{"formula": "GaAlP2", "sg": "R3m", "case": "(11-20) surface, 7.7 Å film", "xc": "HSEsol", "CBM depth below vacuum [eV]": 4.16}
{"formula": "CdBe4S3Se2", "sg": "R3m, #160", "case": "(11-20) face, 3.6 Å slab", "xc": "HSE06", "CBM depth below vacuum [eV]": 2.75}
{"formula": "GeSi5", "sg": "P3m1, #156", "case": "(11-20) face, 3.9-Å-thick slab passivated with hydrogen", "xc": "PBE0@PBE", "CBM depth below vacuum [eV]": 2.34}
{"formula": "SrHfSbBi", "sg": "R3m, #160", "case": "(11-20) face, 8.5 Å slab", "xc": "optB88-vdW", "CBM depth below vacuum [eV]": 3.81}
{"formula": "anatase-type zirconia", "case": "(110) face, 4.2 Å slab", "xc": "LDA", "CBM depth below vacuum [eV]": 2.88, "experiment": "ZrO2 (phase not stated): electron affinity 2.4 eV"}
{"formula": "zincblende zinc telluride", "case": "(110) face, 19.7 Å slab", "xc": "PBE", "CBM depth below vacuum [eV]": 3.75, "experiment": "ZnTe (F-43m): electron affinity 3.5 eV (approximate value)"}
{"formula": "ordered SnS0.5Se0.5", "sg": "Pmc21, #26", "case": "2D sheet, 1-layer-thick film", "xc": "LDA", "CBM depth below vacuum [eV]": 3.58}
{"formula": "zirconium silicate", "sg": "I41/amd, #141", "case": "(110) face, 4.7 Å slab", "xc": "HSE06@PBE", "CBM depth below vacuum [eV]": 3.10}
{"formula": "KHgSb", "sg": "P63/mmc, #194", "case": "(11-20) face, 9.6 Å slab", "xc": "revPBE+D3(BJ)", "CBM depth below vacuum [eV]": 2.96}
{"formula": "rhombohedral molybdenum disulfide", "case": "2D sheet, 2-layer slab", "xc": "LDA", "remark": "doubtful", "CBM depth below vacuum [eV]": 4.58, "experiment": "MoS2 (P63/mmc): electron affinity 4 eV"}
{"formula": "YLuO3", "sg": "P63/mmc, #194", "case": "(11-20) face, 5.5 Å slab", "xc": "AM05", "CBM depth below vacuum [eV]": 1.28}
{"formula": "Al2CS", "sg": "R3m, #160", "case": "(11-20) face, 3.5 Å slab", "xc": "PBE", "CBM depth below vacuum [eV]": 3.03}